First-principles data

Compound & Space group & System & Method & Result \\
\hline
orthorhombic LaScO3 & Pnma & -2.4% biaxial strain in the (001) plane & MACE-MPA-0 (machine-learned potential) & strain-induced change in total energy 12.93 meV atom⁻¹; mean in-plane normal stress in the tension-positive convention -6.624 GPa \\
orthorhombic Co-Pd-Ni compound CoPd2Ni & Pmm2 & - & PBEsol & net magnetization 0.80 μ_B/atom \\
BaPt5 & P6/mmm & - & PBEsol & near-Fermi-level density of states (DOS, window half-width ≈ 0.2 eV) 0.629 states/eV per atom \\
monoclinic tantalum niobium sulfide (TaNb3S8) & P2/m & -1.5% biaxial strain in the (001) plane & PBEsol & longest Nb–neighbour distance in the first coordination sphere 2.489 Å; strain perpendicular to the (001) plane 1.526 % \\